DFT results

DFT-PBEsol predicts that LaIr3B (Pm-3m) has a density of states within about 0.2 eV of the Fermi level of 0.539 states/eV per atom. DFT-PBEsol predicts that tetragonal Cu1 Fe4 Ge2 Ir1 (P-4m2) has a density of states within about 0.2 eV of the Fermi level of 0.743 states/eV per atom, a spin polarisation near the Fermi level of -58.53 % and a largest spin moment on one atom of 2.367 μB. r2SCAN+D3(BJ) gives Ta2MoS5Se (Cm) (+3% shear strain between [100] and [010]) a density of states within about 0.2 eV of the Fermi level of 0.584 states/eV per atom, an energy relative to the unstrained cell of 3.865 meV/atom and a shear stress of 2.180 GPa. optPBE-vdW predicts that monoclinic Au2 Bi2 Sb1 Sn1 (Cm) has a density of states within about 0.2 eV of the Fermi level of 0.329 states/eV per atom. DFT (LDA) predicts that YSi2 (P6/mmm) has a density of states within about 0.2 eV of the Fermi level of 0.581 states/eV per atom and a mean Fermi velocity of 6.922 10⁵ m/s. DFT-r2SCAN predicts that SrVB4 (P6/mmm) has a density of states within about 0.2 eV of the Fermi level of 0.362 states/eV per atom. DFT (LDA) predicts that Pt3Cu5 (Cmmm) has a density of states within about 0.2 eV of the Fermi level of 0.560 states/eV per atom. vdW-DF3-opt2 predicts that tetragonal C1 Ta2 (I4/mcm) has a density of states within about 0.2 eV of the Fermi level of 0.461 states/eV per atom. DFT (LDA) predicts that CoAuSn (I4/mmm) has a density of states within about 0.2 eV of the Fermi level of 0.895 states/eV per atom. TM predicts that tetragonal Co1 Cu1 Ti1 (I4mm) (pressurized to 5 GPa) has a density of states within about 0.2 eV of the Fermi level of 0.696 states/eV per atom, a mean Fermi velocity of 2.291 10⁵ m/s, a spin polarisation near the Fermi level of -43.02 % and a largest spin moment on one atom of 0.845 μB. rSCAN gives orthorhombic Hg1 In1 Pd1 Pt1 (Pmmm) (pressurized to 16 GPa) a density of states within about 0.2 eV of the Fermi level of 0.389 states/eV per atom and a mean Fermi velocity of 7.382 10⁵ m/s. DFT (LDA) gives tetragonal As2 Pt1 Sr1 Zn1 (I-4m2) a density of states within about 0.2 eV of the Fermi level of 0.411 states/eV per atom. rev-vdW-DF2 gives Hf3S5Te (P3m1) (+3% shear strain between [11-20] and [0001]) a density of states within about 0.2 eV of the Fermi level of 0.210 states/eV per atom, an energy relative to the unstrained cell of 0.727 meV/atom and a shear stress of 0.333 GPa. OFR2 predicts that trigonal S1 Se5 Ti2 V1 (P3m1) (shear strain of +1.5% between the [11-20] and [1-100] directions) has a density of states within about 0.2 eV of the Fermi level of 0.368 states/eV per atom, a spin polarisation near the Fermi level of 42.22 % and a largest spin moment on one atom of 1.228 μB. HSE12s gives rhombohedral Ga4 Ir2 Sc1 (R-3m) a density of states within about 0.2 eV of the Fermi level of 0.355 states/eV per atom. DFT-r2SCAN predicts that orthorhombic N5 Nb3 W1 Zr1 (Imm2) has a density of states within about 0.2 eV of the Fermi level of 0.306 states/eV per atom.